DFT results

Calculations on N2SrTa (R-3m) (on the lattice of CaTaN2) with PBEsol yield a ρ_ph(300 K) in the ab plane of 20.39 uOhm cm, a c-axis electron-phonon resistivity at 300 K of 25.83 uOhm cm, an electron-phonon coupling parameter of 0.630 and an electronic mean free path at T = 300 K of 5.289 nm. With r2SCAN, we obtain for Nb4B2SnSb (P-6m2) a ρ_ph(300 K) in the ab plane of 22.89 uOhm cm, a c-axis electron-phonon resistivity at 300 K of 27.12 uOhm cm, an electron-phonon coupling parameter of 0.253 and an electronic mean free path at T = 300 K of 10.83 nm.